compound; space group; system; functional; mean atomic volume [Å3/atom]
Pb3CdSeTe3; Cm; +3% biaxial strain in the (001) plane; PET-OMat-S (machine-learned potential); 33.3